First-principles data

When Zr2Si2TeS (space group P4mm, no. 99) is calculated with DFT-PBEsol, the G_Hill is 71.18 GPa, the modulus of elasticity (Hill average) is 171.0 GPa, the second-order elastic constant C11 is 231.4 GPa, the second-order elastic constant C12 is 56.14 GPa, the second-order elastic constant C13 is 56.30 GPa and the second-order elastic constant C33 is 110.0 GPa.
We ran PET-OMAD-S (machine-learned potential) on TiTaMo2 (space group Cmcm) and found that its G_Hill is 35.00 GPa, its modulus of elasticity (Hill average) is 98.80 GPa, its VRH Poisson's ratio is 0.411, its longitudinal wave velocity of the polycrystalline aggregate is 4.591 km s⁻¹, its v_t (polycrystal) is 1.782 km s⁻¹ and its θ_D from elastic constants is 239.5 K.
We ran DFT-PBEsol on Sc3ZnN (space group R-3c, no. 167) and found that its G_Hill is 67.82 GPa, its modulus of elasticity (Hill average) is 169.3 GPa, its second-order elastic constant C11 is 212.5 GPa, its second-order elastic constant C12 is 71.80 GPa, its second-order elastic constant C13 is 54.13 GPa and its second-order elastic constant C33 is 223.8 GPa.
When Cu3Co2Pt4 (space group C2/m) is calculated with EAM (force field), the G_Hill is 53.28 GPa, the modulus of elasticity (Hill average) is 146.7 GPa, the maximum zone-centre vibrational frequency of the computational cell is 241.2 1/cm, the VRH Poisson's ratio is 0.376, the longitudinal wave velocity of the polycrystalline aggregate is 4.107 km s⁻¹ and the v_t (polycrystal) is 1.828 km s⁻¹.
We ran PET-MAD-S 1.6 (machine-learned potential) on K2LiAgSe2 (space group P-4m2) and found that its G_Hill is 14.94 GPa, its modulus of elasticity (Hill average) is 37.95 GPa, its mixing energy relative to KAgSe and KLiSe in the P4/nmm structure is 5.337 meV/atom, its VRH Poisson's ratio is 0.270, its longitudinal wave velocity of the polycrystalline aggregate is 3.536 km s⁻¹ and its v_t (polycrystal) is 1.985 km s⁻¹.
We ran PET-OMAD-S (machine-learned potential) on Mg3ZrAu2 (space group Pmc21, no. 26) (remark: doubtful: it relaxed to a cell whose proportions differ from the given one's by over 8%) and found that its G_Hill is 19.43 GPa, its modulus of elasticity (Hill average) is 53.01 GPa, its VRH Poisson's ratio is 0.364, its longitudinal wave velocity of the polycrystalline aggregate is 3.361 km s⁻¹, its v_t (polycrystal) is 1.555 km s⁻¹ and its θ_D from elastic constants is 194.7 K.
We ran SevenNet-l3i5 (machine-learned potential) on CsClF6 (space group R-3, no. 148) and found that its G_Hill is 5.03 GPa, its modulus of elasticity (Hill average) is 13.21 GPa, its second-order elastic constant C11 is 14.73 GPa, its second-order elastic constant C12 is 6.95 GPa, its second-order elastic constant C13 is 9.23 GPa and its second-order elastic constant C33 is 36.73 GPa.
We ran PET-OMat-S (machine-learned potential) on Ti3Ta2NbGe4 (space group Amm2, no. 38) and found that its G_Hill is 90.72 GPa, its modulus of elasticity (Hill average) is 228.9 GPa, its maximum zone-centre vibrational frequency of the computational cell is 309.1 1/cm, its mixing energy relative to Ti3Ta3Ge4 and Ti3Nb3Ge4 in the Amm2 structure is -9.482 meV/atom, its VRH Poisson's ratio is 0.261 and its longitudinal wave velocity of the polycrystalline aggregate is 5.590 km s⁻¹.
We ran MACE-MPA-0 (machine-learned potential) on LaRu2AlO6 (space group Pmn21, no. 31) and found that its G_Hill is 52.37 GPa, its modulus of elasticity (Hill average) is 143.5 GPa, its VRH Poisson's ratio is 0.370, its longitudinal wave velocity of the polycrystalline aggregate is 6.067 km s⁻¹, its v_t (polycrystal) is 2.758 km s⁻¹ and its θ_D from elastic constants is 413.8 K.
We ran SevenNet-l3i5 (machine-learned potential) on Ti4TaAl5 (space group P4/mmm) and found that its G_Hill is 34.00 GPa, its modulus of elasticity (Hill average) is 93.14 GPa, its second-order elastic constant C11 is 170.0 GPa, its second-order elastic constant C12 is 96.49 GPa, its second-order elastic constant C13 is 97.11 GPa and its second-order elastic constant C33 is 152.4 GPa.
We ran PET-OMAD-S (machine-learned potential) on stannite Ag2CdGeSe4 (space group I-42m, no. 121) and found that its G_Hill is 14.41 GPa, its modulus of elasticity (Hill average) is 39.67 GPa, its second-order elastic constant C11 is 64.54 GPa, its second-order elastic constant C12 is 48.45 GPa, its second-order elastic constant C13 is 47.14 GPa and its second-order elastic constant C33 is 67.70 GPa.
We ran MACE-MPA-0 (machine-learned potential) on Mn4PSbAs2 (space group Cm, no. 8) and found that its G_Hill is 59.05 GPa, its modulus of elasticity (Hill average) is 125.8 GPa, its maximum zone-centre vibrational frequency of the computational cell is 294.8 1/cm, its mixing energy relative to Mn4PAs3 and Mn4PSb3 in the Pm structure is 40.26 meV/atom, its VRH Poisson's ratio is 0.065 and its longitudinal wave velocity of the polycrystalline aggregate is 4.186 km s⁻¹.
We ran PET-MAD-S 1.6 (machine-learned potential) on CsMgInAs2 (space group C2/m) and found that its G_Hill is 8.68 GPa, its modulus of elasticity (Hill average) is 23.19 GPa, its VRH Poisson's ratio is 0.336, its longitudinal wave velocity of the polycrystalline aggregate is 2.846 km s⁻¹, its v_t (polycrystal) is 1.415 km s⁻¹ and its θ_D from elastic constants is 148.4 K.
When SiGe3S4Se4 (space group P1, no. 1) is calculated with SevenNet-l3i5+D3(BJ) (machine-learned potential), the G_Hill is 9.09 GPa, the modulus of elasticity (Hill average) is 22.97 GPa, the maximum zone-centre vibrational frequency of the computational cell is 501.6 1/cm, the mixing energy relative to SiSSe and GeSSe in the P21/c structure is 1.742 meV/atom and the VRH Poisson's ratio is 0.263.
We ran DFT-PBEsol on LuTlPo2 (space group R-3m, no. 166) and found that its G_Hill is 20.19 GPa, its modulus of elasticity (Hill average) is 50.72 GPa, its second-order elastic constant C11 is 59.44 GPa, its second-order elastic constant C12 is 16.92 GPa and its second-order elastic constant C13 is 25.75 GPa.
When HfRh2Al5 (space group I4/mmm, no. 139) is calculated with PET-MAD-S 1.6 (machine-learned potential), the G_Hill is 80.62 GPa, the modulus of elasticity (Hill average) is 199.9 GPa, the second-order elastic constant C11 is 240.1 GPa, the second-order elastic constant C12 is 70.96 GPa, the second-order elastic constant C13 is 79.20 GPa and the second-order elastic constant C33 is 214.9 GPa.
We ran MEAM (force field) on Fe6Co (space group R-3m, no. 166) and found that its G_Hill is 83.37 GPa, its modulus of elasticity (Hill average) is 217.7 GPa, its second-order elastic constant C11 is 330.5 GPa, its second-order elastic constant C12 is 127.8 GPa, its second-order elastic constant C13 is 99.54 GPa and its second-order elastic constant C33 is 365.4 GPa.
We ran PET-OMat-S+D3(BJ) (machine-learned potential) on MgHg2SSe2 (space group P1) and found that its G_Hill is 14.25 GPa, its modulus of elasticity (Hill average) is 39.05 GPa, its VRH Poisson's ratio is 0.370, its longitudinal wave velocity of the polycrystalline aggregate is 3.308 km s⁻¹, its v_t (polycrystal) is 1.502 km s⁻¹ and its θ_D from elastic constants is 168.1 K.
We ran PET-OMAD-S (machine-learned potential) on BaSr2Zn (space group P4mm, no. 99) and found that its G_Hill is 10.73 GPa, its modulus of elasticity (Hill average) is 25.86 GPa, its second-order elastic constant C11 is 34.09 GPa, its second-order elastic constant C12 is 4.37 GPa, its second-order elastic constant C13 is 8.23 GPa and its second-order elastic constant C33 is 22.91 GPa.
When Pd4Ag2Hg (space group Immm, no. 71) is calculated with SevenNet-l3i5 (machine-learned potential), the G_Hill is 35.06 GPa, the modulus of elasticity (Hill average) is 96.32 GPa, the maximum zone-centre vibrational frequency of the computational cell is 171.3 1/cm, the mixing energy relative to Pd4Ag3 and Pd4Hg3 in the Immm structure is -7.374 meV/atom, the VRH Poisson's ratio is 0.374 and the longitudinal wave velocity of the polycrystalline aggregate is 3.840 km s⁻¹.
We ran PET-OMat-S (machine-learned potential) on InAl4AsSb2P2 (space group Imm2) and found that its G_Hill is 33.54 GPa, its modulus of elasticity (Hill average) is 84.61 GPa, its maximum zone-centre vibrational frequency of the computational cell is 410.1 1/cm, its mixing energy relative to InAl4AsSb4 and InAl4AsP4 in the Imm2 structure is 35.97 meV/atom, its VRH Poisson's ratio is 0.261 and its H_V (empirical estimate) is 5.065 GPa.
When K2AuCoO4 (space group Amm2) is calculated with SevenNet-0+D3(BJ) (machine-learned potential), the G_Hill is 14.91 GPa, the modulus of elasticity (Hill average) is 39.70 GPa, the VRH Poisson's ratio is 0.332, the longitudinal wave velocity of the polycrystalline aggregate is 3.664 km s⁻¹, the v_t (polycrystal) is 1.840 km s⁻¹ and the θ_D from elastic constants is 231.2 K.
We ran PET-OMat-S (machine-learned potential) on Rb4TeSSe4 (space group Cm, no. 8) and found that its G_Hill is 6.35 GPa, its modulus of elasticity (Hill average) is 16.22 GPa, its maximum zone-centre vibrational frequency of the computational cell is 319.6 1/cm, its mixing energy relative to Rb2TeSe2 and Rb2SSe2 in the Cmc21 structure is 1.334 meV/atom, its VRH Poisson's ratio is 0.278 and its longitudinal wave velocity of the polycrystalline aggregate is 2.357 km s⁻¹.
We ran MACE-MPA-0 (machine-learned potential) on ZnCd3Se8 (space group R-3, no. 148) and found that its G_Hill is 17.75 GPa, its modulus of elasticity (Hill average) is 47.74 GPa, its maximum zone-centre vibrational frequency of the computational cell is 249.2 1/cm, its mixing energy relative to CdSe2 and ZnSe2 in the Pa-3 structure is 3.090 meV/atom, its VRH Poisson's ratio is 0.345 and its longitudinal wave velocity of the polycrystalline aggregate is 3.603 km s⁻¹.